First-principles data

When a free-standing HfO2 slab (parent phase: monoclinic P21/c, orientation: (110), cation layers: 8) (with 1 × (O replaced by NH) on each face per 38 Å² cell) is calculated with r2SCAN+rVV10 (remark: not checked against measurements), the specific surface energy (mean of both faces, relative to the crystal and free NH3 and H2O at 0 K) is 2.39 J m-2, the relative energy (references: monoclinic P21/c bulk, free NH3 and free H2O, 0 K) is 705.7 meV per cation and the energy per O-to-NH exchange on the clean film by reaction with NH3 and loss of H2O (products minus reactants) is 1.153 eV.

When a free-standing ZrO2 slab (parent phase: monoclinic P21/c, orientation: (111), cation layers: 2) (with 4 H2O taken up on each face per 49 Å² cell) is calculated with LDA on r2SCAN+rVV10 geometries (remark: the same calculation in r2SCAN+rVV10 missed its lab check), the specific surface energy (mean of both faces, relative to the crystal and free H2O at 0 K) is -0.51 J m-2 and the energy of adsorption on the initially bare film, per H2O (negative when energetically favoured) is -1.545 eV.